## IrInO₄ (No. 13)
optB86b-vdW results
average DOS within approximately ±0.4 eV of the Fermi level: 0.720 states/eV per atom

## HfPtGa (No. 190), point defect Sn_Ga, site fraction 1/12
r2SCAN meta-GGA results
average DOS within approximately ±0.4 eV of the Fermi level: 0.280 states/eV per atom

## NbRhCu₄ (No. 216), neutral point defect Nb_Rh, simulation box of 24 atoms
AM05 results
average DOS within approximately ±0.4 eV of the Fermi level: 0.676 states/eV per atom

## TaW₃Se₆Te₂ (No. 187), neutral point defect V_W (next to 6 Se), simulation box of 36 atoms
rVV10 results
average DOS within approximately ±0.4 eV of the Fermi level: 0.576 states/eV per atom

## Sr5Ga2Sb (Fmmm), neutral Sr vacancy (14-fold site), 32-atom cell
r2SCAN meta-GGA results
average DOS within approximately ±0.4 eV of the Fermi level: 0.791 states/eV per atom

## Sc₃PdGa₅ (No. 157), neutral point defect Gaᵢ, simulation box of 27 atoms
r2SCAN meta-GGA results
average DOS within approximately ±0.4 eV of the Fermi level: 0.348 states/eV per atom

## Pd₂Si (No. 157), point defect Na_Si (site 2 of 2), site fraction 1/9
optB88-vdW results
average DOS within approximately ±0.4 eV of the Fermi level: 0.303 states/eV per atom

## Nb₄GeC₂Sb (No. 187), point defect Ga_Ge, site fraction 1/4
HSE03 results
average DOS within approximately ±0.4 eV of the Fermi level: 0.402 states/eV per atom

## MnRuCoGa (No. 216), point defect Ge_Ga, site fraction 1/8
r2SCAN meta-GGA results
remark: doubtful
average DOS within approximately ±0.4 eV of the Fermi level: 0.585 states/eV per atom
spin polarization around the Fermi energy: 65.72 %
total spin magnetic moment of the cell: 26.02 Bohr magnetons
maximum local spin moment: 3.447 Bohr magnetons

## ordered Ga₁.₅Al₁.₅N₂P (No. 156)
r²SCAN+SOC results
average DOS within approximately ±0.4 eV of the Fermi level: 0.040 states/eV per atom

## Si5C (P-4m2), Ge substituting for C, 1 in 8
HISS results
average DOS within approximately ±0.4 eV of the Fermi level: 0.005 states/eV per atom

## Ga₄N₂AsSb (No. 115), point defect P_Sb, site fraction 1/4
r²SCAN+SOC results
remark: doubtful
average DOS within approximately ±0.4 eV of the Fermi level: 0.116 states/eV per atom

## NiAu2Sb6 (P-31m), neutral Au vacancy, 27-atom cell
GGA-PBEsol results
average DOS within approximately ±0.4 eV of the Fermi level: 0.461 states/eV per atom

## RhCo (P3m1)
vdW-DF-cx results
average DOS within approximately ±0.4 eV of the Fermi level: 1.334 states/eV per atom
spin polarization around the Fermi energy: -12.39 %
maximum local spin moment: 1.766 Bohr magnetons

## BaIrP (No. 198), point defect Sb_P, site fraction 1/16
HSEsol results
average DOS within approximately ±0.4 eV of the Fermi level: 0.242 states/eV per atom

## Sr₃Ga₃Al₂ (No. 11), neutral point defect V_Sr (15-fold site), simulation box of 32 atoms
HSE06 hybrid DFT results
average DOS within approximately ±0.4 eV of the Fermi level: 0.332 states/eV per atom

## ZrNi₆Al (No. 123), point defect Cu_Ni (next to 4 Al and 8 Ni), site fraction 1/24
GGA-PBEsol results
average DOS within approximately ±0.4 eV of the Fermi level: 0.662 states/eV per atom

## Sr3Cu3Zn8 (Immm)
HISS results
average DOS within approximately ±0.4 eV of the Fermi level: 0.356 states/eV per atom

## Y₅S₆ (No. 12), neutral point defect V_Y (site 3 of 3), simulation box of 33 atoms
GGA-PBEsol results
average DOS within approximately ±0.4 eV of the Fermi level: 0.286 states/eV per atom

## BaPtZn (No. 194), point defect Sr_Ba, site fraction 1/8
HSE06 hybrid DFT results
remark: doubtful
average DOS within approximately ±0.4 eV of the Fermi level: 0.316 states/eV per atom

## La₃Co₂Ge₄ (No. 12), point defect Si_Ge (3-fold site), site fraction 1/12
BEEF-vdW results
average DOS within approximately ±0.4 eV of the Fermi level: 0.680 states/eV per atom

## TiMoS2Te2 (P-6m2), Sb substituting for Mo, 1 in 4
DFT-LDA results
average DOS within approximately ±0.4 eV of the Fermi level: 0.583 states/eV per atom

## TaRhSi (No. 62)
GGA-PBEsol results
average DOS within approximately ±0.4 eV of the Fermi level: 0.340 states/eV per atom

## Y₄RuIr₂ (No. 166)
SOGGA11 results
average DOS within approximately ±0.4 eV of the Fermi level: 0.544 states/eV per atom

## C15 NbCr2 (Fd-3m), Ga substituting for Nb, 1 in 8
HSE06 hybrid DFT results
average DOS within approximately ±0.4 eV of the Fermi level: 0.521 states/eV per atom

## MgIrP (No. 157)
DFT-LDA results
average DOS within approximately ±0.4 eV of the Fermi level: 0.276 states/eV per atom

## La₄SnSbSe₂ (No. 10), neutral point defect V_Sn, simulation box of 32 atoms
GGA-PBEsol results
average DOS within approximately ±0.4 eV of the Fermi level: 0.526 states/eV per atom

## Fe₂TlSnO₆ (No. 146), point defect As_Sn, site fraction 1/4
r2SCAN meta-GGA results
remark: doubtful: the cells may differ in a second way, such as a distortion that only some of them made, so their differences needn't come from the stated change
average DOS within approximately ±0.4 eV of the Fermi level: 0.280 states/eV per atom
spin polarization around the Fermi energy: -38.27 %
total spin magnetic moment of the cell: 1.012 Bohr magnetons

## WPt (No. 51)
vdW-DF2 results
average DOS within approximately ±0.4 eV of the Fermi level: 0.703 states/eV per atom

## Y₅Ga₂Sn (No. 69), neutral point defect Sn_Ga, simulation box of 32 atoms
r²SCAN+D3(BJ)+SOC results
average DOS within approximately ±0.4 eV of the Fermi level: 0.892 states/eV per atom

## TaSi₂ (No. 151), point defect Ru_Si, site fraction 1/18
r2SCAN meta-GGA results
average DOS within approximately ±0.4 eV of the Fermi level: 0.357 states/eV per atom

## ordered Sn₀.₄Si₀.₂Ge₀.₄ (No. 1)
TM results
remark: doubtful: the average over energy may be far from the value at the Fermi level itself, and can even change the other way
average DOS within approximately ±0.4 eV of the Fermi level: 0.097 states/eV per atom